Simulation summary

- CoRh (P$\bar{6}$m2), (0001) plane strained biaxially by +2%: GGA-PBE density of states within about 0.2 eV of the Fermi level 1.185 states/eV per atom, mean Fermi velocity 3.362 10⁵ m/s, spin polarisation near the Fermi level -6.65 %, largest spin moment on one atom 1.926 μB
- AsClCuLi (Pmmn), same cell size and shape as LiAgAsCl: GGA-PBEsol density of states within about 0.2 eV of the Fermi level 0.256 states/eV per atom
- Cu$_2$Mg (P6/mmm): GGA-PBE (remark: doubtful) density of states within about 0.2 eV of the Fermi level 0.390 states/eV per atom, mean Fermi velocity 8.740 10⁵ m/s
- HfRhGe (P-62m), -2% biaxial strain in the (0001) plane: r²SCAN density of states within about 0.2 eV of the Fermi level 0.488 states/eV per atom, mean in-plane stress, positive in tension -5.745 GPa